r2SCAN on r2SCAN+rVV10 geometries gives a surface N atom (bonded to 3 Ga, and to O of the adsorbate; 0.1 Å below the adsorbate-free surface's top heavy atom) beside reacted RuO4 (split into O3Ru (on Ga and N) and O (on Ga)) on clean GaN(10-10) (surface coverage 1.01 nm⁻²) (remark: other products may be lower; less sure, as electrons probably drifted into a level that the hole pulls down) a Bader charge on core-ionised N, counting the hole's positive charge of -0.82 e.